Simulation summary

Task: estimate the r2SCAN+rVV10 result for niobium diboride (10$\bar{1}$1)/barium metasilicate (001) (remark: this method failed a lab check: work of separation).
Answer: ideal work of separation (W$_{sep}$) 0.822 J/m2

Task: estimate the r2SCAN result for Ag$_{3}$Pt on a-SiO$_{2}$ (remark: a learned potential made the glass).
Answer: metal gate effective work function 3.99 eV, vacuum work function of the separated metal slab 4.22 eV and work of separation with slabs frozen at the interface geometry 0.189 J/m2

Task: estimate the r2SCAN+rVV10 with HSE06 band edges result for cubic gallium nitride (110)/lanthanum rhodate (100).
Answer: valence band offset (GaN relative to LaRhO$_{3}$) -0.176 eV and conduction band offset (GaN relative to LaRhO$_{3}$) 0.681 eV

Q: What does r2SCAN+rVV10 give for strontium oxide (100)/Bi$_{2}$TeO$_{6}$(010)?
A: The ideal work of separation (W$_{sep}$) is 1.55 J/m2, the shortest film–substrate distance is 2.23 Å and the interface dipole is -2.87 eV.